DFT-PBEsol run on ordered Mg0.25Hg0.5Cd0.25Te (I-42m), temperature: 300, grain: 20 finished: phonon thermal conductivity κ_ph in the best heat-conducting direction at 300 K (Boltzmann transport, PBEsol functional) = 1.15 W/(m·K), κ_l,avg (300 K, isotopically pure, BTE, PBEsol) = 1.06 W/(m·K), relative contribution of four-phonon processes to the scattering of heat-carrying modes at 300 K, from the Boltzmann transport equation with the PBEsol functional = 33.1 %, Λ_50 (PBEsol phonon BTE, 300 K) = 55.6 nm, PBEsol lattice thermal conductivity κ_a at T = 300 K from the Peierls–Boltzmann equation = 1.15 W/(m·K), lattice thermal conductivity along the b axis at 300 K from the Boltzmann transport equation with PBEsol = 1.15 W/(m·K)